Calculations on the gas-phase dissociative ionization e⁻ + Ni(CO)3(CNMe) → Ni(CO)3 + CNMe⁺ + 2 e⁻ (CNMe: methyl isocyanide) with B2GP-PLYP-D3(BJ)//ωB97X-D3(BJ) (remark: not checked against measurements) yield a thermochemical onset at 0 K of 13.14 eV.